| Crystal | Symmetry | System | Method | Remark | Result |
|---|---|---|---|---|---|
| orthorhombic silicon carbodiimide nitride (Si₂CN₄) | Aea2, #41 | Al at the Si position | HSE06 | a lower state may be missing; not checked against measurements | emission bandwidth at room temperature for electron capture by a center of charge 0 0.55 eV |
| bare Si(100), with buckled dimers (p(2×2)) | - | etch step (*Si)2(*SiF)SiF → the surface without it + SiF2(g) (SiF2 leaving, with its neighbour's F; once the site has reacted with 1 F2), 1.18 nm² cell | r2SCAN+rVV10 | for the first to leave a perfect terrace; other bonds change too | zero-point contribution to ΔE_rxn to the separated products -0.14 eV |
| amorphous indium gallium zinc oxide with an atomic ratio of In:Ga:Zn = 5:1:6 | - | O atom (bonded to 3 In; to 4 In without the defect; 2.70 Å from the defect) at an O vacancy (charge +2; the missing O was bonded to 4 In; nearest metals In at 1.8 Å, In at 2.2 Å, In at 2.2 Å, In at 2.8 Å and In at 3.6 Å) | r²SCAN | not checked against measurements; a learned potential made the glass; includes a lasting rearrangement of the glass; without the cell's charged background, about 0.2 eV higher per unit of positive charge; with the core hole its sign may differ | O 1s binding energy shift without final-state effects, relative to the O average in the defect-free film 0.17 eV; change in the atom's initial-state O 1s binding energy on introducing the defect 0.09 eV |
| adlayer of 1,5-cyclooctadiene on the Rh(211) surface | - | 1.07 nm² cell, cod: 1,5-cyclooctadiene | rev-vdW-DF2 | not checked against measurements; a forced packing, past saturation | coverage-averaged adsorption energy at 3.7/nm², per adsorbate, negative when stable -0.97 eV |
| the gas-phase dissociation BF(NH2) → BF + NH2 | - | - | B2GP-PLYP-D3(BJ)//ωB97X-D3(BJ) | not checked against measurements | bond dissociation energy D_0 3.43 eV |
| reaction in water in which HO₂⁻ retains its O–O bond while cleaving the Ti–O bond of a Ti(OH)₃-OTi(OH)₃ cluster used to model TiO₂ | - | 3 further explicit waters, etchant at 1 mol/L, an alternative to the lowest path found, a path on which the metal first binds the new group | PBE0-D3(BJ)/SMD//B3LYP-D4 | this method missed its lab check; the metal has fewer neighbors than in many solids, so may react far more easily than its film; the metal may hold too few waters; ωB97M-V's barriers on metals are below measured ones; forms with a further bridge, which can be much lower, were left out | Gibbs free energy barrier at 25 °C (largest rise from the reactants or any preceding minimum) 64.5 kJ/mol |
| a free-standing (112) film of 8 cation layers cut from tetragonal (P42/nmc) ZrO2 | - | indexed on a 3.6 × 3.6 × 5.2 Å cell, with 4 H2O taken up on each face per 37 Å² cell | one-shot HSE06 on r2SCAN+rVV10 orbitals and geometries | not checked against measurements | ΔE_bulk of the parent phase relative to the m-phase (P21/c) 96.6 meV per cation |
| a free-standing (010) film of 6 cation layers cut from monoclinic (P21/c) Hf0.5Zr0.5O2 | - | Hf and Zr in alternate planes, with 1 × (O added as a peroxide) on each face per 27 Å² cell | r2SCAN+rVV10 | not checked against measurements | surface energy γ (mean of both faces, relative to the crystal and free O2 at 0 K) 1.58 J/m2; ΔE vs. bulk m-phase (P21/c) and free O₂ at 0 K 437.6 meV per cation; reaction energy per O added to the bare film as a peroxide from O₂ (negative if favourable) -0.173 eV; size of the vacuum-level shift from one face to the other 0.01 eV; change in ionization potential relative to the bare film (from the bulk VBM, averaged over both surfaces) -0.04 eV |
| dissociative attachment of a free electron to an isolated WO molecule to form W⁻ and O | - | - | PBE0-D3(BJ)//ωB97X-D3(BJ) | not checked against measurements; includes a large, rough spin-orbit shift; a ground state's spin is unsure | thermochemical reaction threshold ΔE(0 K) 6.05 eV |
| interstitial Ru in amorphous Ta₅₀N₃₂O₁₈ | - | relaxed from the largest voids, mean over sites | PBEsol on r2SCAN geometries | not checked against measurements; a learned potential made the glass; the glass settled further at some sites | solution energy relative to bulk Ru 0.58 eV |
| a (001) superlattice of perovskite SrTiO3 and SrSnO3 | - | 1 and 1 cation planes in turn, stress-free, space group P1 | PBEsol | not checked against measurements; its symmetry isn't settled | lowest Γ-point optical phonon frequency (40-atom cell, no LO-TO splitting) 14 cm^-1; highest zone-centre optical phonon frequency in the 40-atom cell without LO-TO splitting 779 cm^-1 |
| beta-Ga2O3 | C2/m | C on O's site next to C on O's site, charge +2, on the O site with 3 Ga at 1.84 to 1.94 Å, atom: C with 1 C at 1.25 Å and 3 Ga at 2.01 to 2.31 Å, part of the defect | r2SCAN ΔSCF | such values missed their lab check; less sure, as charge may have moved towards the hole | C 1s binding energy minus that of interstitial carbon in charge state +4 -7.55 eV; final-state component of the C 1s CLS (vs. C_i with q = +4) -0.67 eV |